Simulation summary

Task: estimate the scalar-relativistic PBE0 result for an isolated pair of neutral F and Ca atoms (lowest electronic state found, relative to the separate atoms) (remark: not checked against measurements).
Answer: interaction energy (1.5 Å apart) -2.339 eV and interaction energy (1.6 Å apart) -4.010 eV

Q: What does scalar-relativistic MP2 give for an isolated pair of neutral Sn and Bi atoms (lowest electronic state found, relative to the separate atoms) (remark: not checked against measurements)?
A: The interaction energy (0.9 Å apart) is 580.3 eV, the interaction energy (1 Å apart) is 367.7 eV and the interaction energy (1.1 Å apart) is 234.3 eV.